CaGa2S2Te2 (space group C2, monoclinic) by LDA => atomic volume 27.2 Å^3/atom
ordered CaSe0.25S0.5Te0.25 (space group Pmmm, orthorhombic) by PBEsol => atomic volume 25.4 Å^3/atom
ZrTiC2 (space group P4/mmm) by LDA => atomic volume 11.1 Å^3/atom
CaMg5N2Bi2 (space group I4/mmm, tetragonal) by PBEsol => atomic volume 17.9 Å^3/atom